DFT results

Task: estimate the r2SCAN result for Ca6GaAl [I4/mmm].
Answer: N(E) within ~0.2 eV of EF 0.696 states/eV per atom

Q: What does LDA give for the (11-20) surface plane of CoPtGe₄ [R-3m, No. 166] (film 8.1 angstroms in thickness)?
A: The N(E) within ~0.2 eV of EF is 0.561 states/eV per atom.